Calculated properties

* CuInSiTe$_{4}$ (I$\bar{4}$, No. 82): at 0 K, r²SCAN+rVV10 maximum clamped Pockels coefficient r^S 5.96 pm/V, max. n³r^S 203.1 pm/V, best-direction ratio of clamped n³r to the dielectric constant along the field 16.06 pm/V
* brownmillerite Sr$_{2}$In$_{2}$O$_{5}$ (Ima2, No. 46): at 0 K, r²SCAN maximum clamped Pockels coefficient r^S 2.93 pm/V, max. n³r^S/ε (ε parallel to the field) 1.38 pm/V, maximum clamped electro-optic figure of merit n³r 21.8 pm/V
* SrCaW2O8 (I-4): at 0 K, r²SCAN maximum clamped Pockels coefficient r^S 0.24 pm/V, max. n³r^S/ε (ε parallel to the field) 0.15 pm/V, maximum clamped electro-optic figure of merit n³r 1.53 pm/V
* Li2PbMgO4 (I-4m2): at 0 K, r²SCAN maximum clamped Pockels coefficient r^S 1.91 pm/V, max. n³r^S/ε (ε parallel to the field) 0.83 pm/V, maximum clamped electro-optic figure of merit n³r 17.9 pm/V
* hexagonal AgGeNd3Se7 (#173): at 0 K, r²SCAN maximum clamped Pockels coefficient r^S 0.67 pm/V, best-direction ratio of clamped n³r to the dielectric constant along the field 0.99 pm/V, max. n³r^S 15.9 pm/V
* ZnGaAlS4 (I-4): at 0 K, r²SCAN maximum clamped Pockels coefficient r^S 2.34 pm/V, max. n³r^S/ε (ε parallel to the field) 3.39 pm/V, maximum clamped electro-optic figure of merit n³r 26.9 pm/V
* CuN$_{3}$ (I4$_{1}$/amd, No. 141): at 0 K, the Pockels tensor maximum clamped Pockels coefficient r^S 0.00 pm/V, best-direction ratio of clamped n³r to the dielectric constant along the field 0.00 pm/V, max. n³r^S 0.00 pm/V
* Mg(SH)I (P6$_{3}$mc, No. 186): at 0 K, r²SCAN maximum clamped Pockels coefficient r^S 4.09 pm/V, max. n³r^S 26.6 pm/V, max. n³r^S/ε (ε parallel to the field) 5.80 pm/V
* CdBeSe$_{2}$ (Pna2$_{1}$, No. 33): at 0 K, r²SCAN maximum clamped Pockels coefficient r^S 2.19 pm/V, max. n³r^S/ε (ε parallel to the field) 3.46 pm/V, maximum clamped electro-optic figure of merit n³r 33.48 pm/V
* Cu$_{2}$InGaS$_{4}$ (I$\bar{4}$, No. 82): at 0 K, r²SCAN maximum clamped Pockels coefficient r^S 2.46 pm/V, maximum clamped electro-optic figure of merit n³r 54.4 pm/V, max. n³r^S/ε (ε parallel to the field) 5.19 pm/V
* InGaSe$_{3}$ (P6$_{1}$, No. 169): at 0 K, r²SCAN maximum clamped Pockels coefficient r^S 2.08 pm/V, max. n³r^S/ε (ε parallel to the field) 2.23 pm/V, maximum clamped electro-optic figure of merit n³r 36.3 pm/V
* CuScSeS (P3m1): at 0 K, r²SCAN maximum clamped Pockels coefficient r^S 5.08 pm/V, best-direction ratio of clamped n³r to the dielectric constant along the field 12.75 pm/V, max. n³r^S 160.7 pm/V
* MgTe (F-43m): at 0 K, r²SCAN maximum clamped Pockels coefficient r^S 1.60 pm/V, maximum clamped electro-optic figure of merit n³r 17.7 pm/V, max. n³r^S/ε (ε parallel to the field) 2.43 pm/V
* Bi3InSe6 (R3m): at 0 K, r²SCAN+rVV10 maximum clamped Pockels coefficient r^S 2.26 pm/V, max. n³r^S 118.0 pm/V, best-direction ratio of clamped n³r to the dielectric constant along the field 5.41 pm/V
* ZnIn$_{3}$AsSe$_{4}$ (P1, No. 1): at 0 K, r²SCAN+rVV10 maximum clamped Pockels coefficient r^S 4.61 pm/V, max. n³r^S 95.0 pm/V, max. n³r^S/ε (ε parallel to the field) 8.62 pm/V
* Ba$_{2}$S$_{3}$ (I4$_{1}$md, No. 109): at 0 K, r²SCAN+rVV10 maximum clamped Pockels coefficient r^S 4.88 pm/V, max. n³r^S 50.2 pm/V, best-direction ratio of clamped n³r to the dielectric constant along the field 5.054 pm/V